Computed values

Compound & Space group & Case & Functional & Remark & Result \\
\hline
O interstitial in an amorphous In-Zn mixed oxide (In:Zn = 2:1 by moles of metal) & - & per-site values, averaged & HSE06 (relaxed in HSE06) & a learned potential made the glass; not checked against measurements, and a related check on crystals missed & transition level below conduction band (0/-1) 0.22 eV \\
hydroxylated m-ZrO$_{2}$($\bar{1}$11) slab carrying 4.5 bridging OH groups per square nanometre & - & reaction O-Zr(OtBu)3* + H2O → O-Zr(OH)(OtBu)2* + tBuOH (co-reactant's ligand exchange; following O-H* + Zr(OtBu)4 → O-Zr(OtBu)3* + tBuOH; the grafted Zr is bonded to two O of the surface), cell area 1.33 nm² & r²SCAN+rVV10 & charges from the smooth valence density & Bader charge of the reacting H atom at the transition state 0.65 e \\
amorphous In-Ga-Zn oxide (In:Ga:Zn = 10:1:1) & - & O atom (neighbours Ga at 1.88 Å (which has 5 O), Zn at 1.93 Å (4 O), In at 2.13 Å (5 O); 1.88 Å from the defect) at an O vacancy (charge +2; the missing O was bonded to 2 In and 1 Zn; nearest metals Zn at 2.2 Å, In at 2.3 Å, In at 2.9 Å, Ga at 3.0 Å and In at 3.6 Å), 1 eV broadening, energy scale calibrated to ZnO's measured peak & r²SCAN with a full core hole & not checked against measurements; a learned potential made the glass & peak cross-section of the O K-edge absorption (1st of 4 peaks) 1.24 Mb; peak cross-section of the O K-edge absorption (2nd of 4 peaks) 0.74 Mb; peak cross-section of the O K-edge absorption (3rd of 4 peaks) 0.56 Mb; peak cross-section of the O K-edge absorption (4th of 4 peaks) 0.50 Mb \\
Mo$_{2}$C & Pbcn & Hf diffusion via vacancies, on the Mo site, paired with a V_Mo, axes a < c < b & DFT-r2SCAN & - & Bader charge of Hf (in the lowest state) 1.63 e; magnetic moment of Hf (in the lowest state) 0 μB; relaxation volume (in the lowest state) 0.0 Å³; shortest Hf-C distance (in the lowest state) 2.19 Å \\